{"compound": "Nb₅Ge₃", "space_group": "I4/mcm", "method": "PBE+D3", "V/N [Å^3/atom]": 16.3}